Computed values

Mo (space group Im-3m), sodium diffusion by exchange with a vacancy, replacing molybdenum, with a molybdenum-site vacancy as its partner; optB86b-vdW on r2SCAN geometries (remark: not checked against measurements); migration barrier (in all three dimensions): 1.24 eV; top of the highest hop in which the guest moves (above the lowest guest-vacancy pair): 0.31 eV; solute-vacancy binding energy (positive if they attract): 0.28 eV